First-principles data

crystal  space group  system  observed  functional  remark  result
Al6Nb2Ni3Rh  I4mm  at 10 GPa  -  r²SCAN  -  frequency of the lowest Γ-point optical mode (negative values denote imaginary frequencies) 139.1 cm-1
Fe4PdPt3  I4/mmm  -  -  HSEsol  -  magnetization M 1.85 μ_B/atom
Si5Ge3  Cm  -  -  PET-MAD-S 1.6 (machine-learned potential)  -  ΔH_f 0.02 eV atom⁻¹
Ca3RhSr  Pm-3m  -  -  LDA  -  electronic density of states near the Fermi level (within about 0.2 eV) 0.850 states/eV per atom
Nb2N  R-3m  -  Nb2N (hexagonal, P63/mmc): band gap 0 eV (a metal, no gap)  HISS  -  theoretical energy gap 0.00 eV
Cs2I4Se  I4/mmm  -  -  LAK  -  volume per atom 52.4 Å3/atom
Cd5S3SeTe  Imm2  -  -  LDA  -  volume per atom 26.4 Å3/atom
IrLaP2Pt  I-4m2  -  -  vdW-DF-cx  -  volume per atom 17.5 Å3/atom
Au4InLaZn  I-4m2  -  -  GAM  -  ΔH_f -0.35 eV atom⁻¹
zinc-blende AsGa  -  +2.25% shear strain between [001] and [110]  -  GFN1-xTB (tight binding)  -  elastic strain energy 1.367 meV/atom; shearing stress 0.819 GPa
güggenite (Cu2MgO3)  -  -  -  GGA-PBEsol  -  ΔH_f -1.27 eV atom⁻¹
Cd4SbAsI2  I-4  -  -  LDA  -  theoretical minimum vertical band gap 0.430 eV
CuGa2Mg6  P-62m  -  -  TPSS  doubtful: it includes the strain energy of another functional's geometry  ΔH_f -0.11 eV atom⁻¹
epsilon-FeSi-type NiSi  -  -1.2% uniaxial strain along [001]  -  r²SCAN  -  frequency of the lowest Γ-point optical mode (negative values denote imaginary frequencies) 108.6 cm-1
wurtzite AlN  P63mc  -2.4% biaxial strain in the (11-20) plane, other dimensions held  unstrained AlN (wurtzite, P63mc): band gap 6.2 eV (298 K)  vdW-DF2  -  theoretical energy gap 4.62 eV
Cd2S3SeSn2  R3m  -  -  HSE06  -  theoretical energy gap 0.51 eV